Computed values

Within GGA-PBEsol, HfSnO₄ (space group R-3m, rhombohedral) (at a pressure of 5 GPa) is found to have a change in volume of -2.008 %. Within LDA, InScZnO4 (space group R3m) (at 12 GPa) is found to have a change in volume of -6.063 %. Cd₄Mg₃ZnTe₈ (space group I-4m2, tetragonal) (at a pressure of 0.5 GPa) was studied in GGA-PBEsol, where its change in volume equals -1.184 %. Cs₂CaSnBr₆ (space group P4/mmm, tetragonal) (at a pressure of 0.5 GPa) was studied in GGA-PBE, where its change in volume equals -2.413 %. IrPd3 (space group P-6m2) (at 4 GPa) was studied in LDA, where its change in volume equals -1.442 %. Within GGA-PBE, Pb₂TiSnO₆ (space group I4mm, tetragonal) (at a pressure of 1.5 GPa) is found to have a change in volume of -2.954 %. LaZn₂ (space group P6/mmm, hexagonal) (at a pressure of 2 GPa) was studied in GGA-PBEsol, where its change in volume equals -3.238 %. PbTiN₂ (space group R-3m, rhombohedral) (at a pressure of 4 GPa) was studied in GGA-PBE, where its change in volume equals -2.415 %. SnGeC14 (space group P-4m2) (at 16 GPa) was studied in GGA-PBE, where its change in volume equals -4.885 %. GeSn₂ (space group P-3m1, trigonal) (at a pressure of 3 GPa) was studied in GGA-PBE, where its change in volume equals -5.975 %. Sc3GaO6 (space group R3) (at 4 GPa) was studied in LDA, where its change in volume equals -1.866 %. Within r²SCAN, VNbSiN (space group R3m) (at 6 GPa) is found to have a change in volume of -3.029 %.